DFT results

At the PBEsol + non-self-consistent spin-orbit coupling on rescaled r2SCAN geometries level, a free-standing 0.88 nm thick (100) film of TaN [Fm-3m, No. 225] (4-layer slab at 300 K, current in the [001] direction) (remark: not checked against measurements) shows a ballistic conductance per unit width for a Fermi level shift of -0.2 eV of 13.7 G₀/nm, a ballistic conductance per unit width for a Fermi level shift of -0.1 eV of 13.7 G₀/nm, a ballistic conductance per unit width for a Fermi level shift of +0.1 eV of 14.4 G₀/nm and a ballistic conductance per unit width for a Fermi level shift of +0.2 eV of 14.5 G₀/nm.
At the RPBE on rescaled r2SCAN geometries level, a free-standing 0.41 nm thick (112) film of Pt2Si [I4/mmm, No. 139] (2-layer slab at 300 K, current in the [1-10] direction) (remark: not checked against measurements) shows a ballistic conductance per unit width for a Fermi level shift of -0.2 eV of 3.47 G₀/nm, a ballistic conductance per unit width for a Fermi level shift of -0.1 eV of 3.38 G₀/nm, a ballistic conductance per unit width for a Fermi level shift of +0.1 eV of 3.43 G₀/nm and a ballistic conductance per unit width for a Fermi level shift of +0.2 eV of 3.33 G₀/nm.
At the DFT (r2SCAN) level, a free-standing 1.87 nm thick (110) film of OsSi [Pm-3m, No. 221] (9-layer slab at 300 K, current in the [1-10] direction) (remark: not checked against measurements) shows a ballistic conductance divided by width (Gb/W) of 10.9 G₀/nm, a G_ballistic/A of 0.449 ×10¹⁵ S/m², a (G_bal/A)/(G_bal/A)_bulk of 0.983 and a ratio of electrical conductivity to that of the bulk for a common constant relaxation time of 0.618.
According to PBEsol + non-self-consistent spin-orbit coupling on rescaled r2SCAN geometries, a free-standing 1.12 nm thick (110) film of W [Im-3m, No. 229] (slab of 5 atomic layers, ordered O adlayer (7 atoms/nm²) on the top surface, 300 K, transport along [1-1-1]) (remark: not checked against measurements) has a ballistic conductance per unit width for a Fermi level shift of -0.2 eV of 10.9 G₀/nm, a ballistic conductance per unit width for a Fermi level shift of -0.1 eV of 10.9 G₀/nm, a ballistic conductance per unit width for a Fermi level shift of +0.1 eV of 12.5 G₀/nm and a ballistic conductance per unit width for a Fermi level shift of +0.2 eV of 12.6 G₀/nm.
According to r2SCAN on rescaled PBEsol geometries, a free-standing 1.1 nm thick (11-20) film of Co [P63/mmc] (9 atomic layers, 300 K, current along [0001]) (remark: not checked against measurements; a lower magnetic state may have been missed) has a ballistic conductance divided by width (Gb/W) of 14.4 G₀/nm, a G_ballistic/A of 1.00 ×10¹⁵ S/m², a (G_bal/A)/(G_bal/A)_bulk of 0.735, a ratio of electrical conductivity to that of the bulk for a common constant relaxation time of 0.773 and a ratio of majority-spin to total ballistic conductance of 47 %.
At the DFT (r2SCAN) level, a free-standing 1.43 nm thick (110) film of ScAl [Pm-3m, No. 221] (6-layer slab at 300 K, current in the [1-10] direction) (remark: not checked against measurements) shows a ballistic conductance per unit width for a Fermi level shift of -0.2 eV of 6.90 G₀/nm, a ballistic conductance per unit width for a Fermi level shift of -0.1 eV of 6.57 G₀/nm, a ballistic conductance per unit width for a Fermi level shift of +0.1 eV of 7.19 G₀/nm and a ballistic conductance per unit width for a Fermi level shift of +0.2 eV of 7.89 G₀/nm.
According to DFT (r2SCAN), a free-standing 0.23 nm thick (0001) film of Ti [P63/mmc, No. 194] (1 monolayer, 300 K, transport along [11-20]) (remark: not checked against measurements; magnetic here, unlike the bulk, perhaps spuriously) has a ballistic conductance per unit width for a Fermi level shift of -0.2 eV of 5.15 G₀/nm, a ballistic conductance per unit width for a Fermi level shift of -0.1 eV of 5.15 G₀/nm, a ballistic conductance per unit width for a Fermi level shift of +0.1 eV of 4.92 G₀/nm and a ballistic conductance per unit width for a Fermi level shift of +0.2 eV of 4.74 G₀/nm.
According to PBEsol on rescaled r2SCAN geometries, a free-standing 3.92 nm thick (0001) film of Ta2N [P-3m1, No. 164] (atomic layers: 24, termination: Ta on N (both faces), unrelaxed first interlayer spacing: 1.26 Å, temperature: 300 K, current direction: [1-100]) (remark: not checked against measurements) has a ballistic conductance divided by width (Gb/W) of 26.0 G₀/nm, a G_ballistic/A of 0.517 ×10¹⁵ S/m², a (G_bal/A)/(G_bal/A)_bulk of 0.741 and a ratio of electrical conductivity to that of the bulk for a common constant relaxation time of 0.608.